Simulation summary

| Compound | Space group | Case | Theory | Pairing energy (Si_{Hf}[0] + V_{O}[2+] ⇌ (Si_{Hf}–V_{O})[2+], isolated defects minus complex) [eV] | Pairing energy (Si_{Hf}[0] + V_{O}[0] ⇌ (Si_{Hf}–V_{O})[0], isolated defects minus complex) [eV] | Pairing energy (Si_{Hf}[1−] + V_{O}[0] ⇌ (Si_{Hf}–V_{O})[1−], isolated defects minus complex) [eV] | Pairing energy (Si_{Hf}[2−] + V_{O}[0] ⇌ (Si_{Hf}–V_{O})[2−], isolated defects minus complex) [eV] |
|---|---|---|---|---|---|---|---|
| HfSiO4 | I41/amd | Si on Hf's site next to a vacancy of O | r2SCAN meta-GGA | 1.28 | 0.42 | 0.80 | 1.05 |